Simulation summary

compound	system	method	remark	¹⁷O quadrupolar coupling constant C_Q [MHz]
amorphous InGaZnO4 quenched at 3 K/ps	O atom (bonded to 1 In, 1 Ga and 2 Zn; 3.68 Å from the defect) at an O vacancy holding one H (charge -1; as H on metal; the missing O was bonded to 1 In, 1 Ga and 2 Zn; nearest metals Zn at 1.3 Å, Ga at 1.9 Å, Zn at 1.9 Å, In at 2.6 Å and Ga at 3.2 Å)	HSE06 on r2SCAN geometries	such values missed their lab check; a learned potential made the glass; it may ionize in a larger cell; metals trap two of the electrons, and in HSE06 such forms are almost never as stable as charge +1	-4.04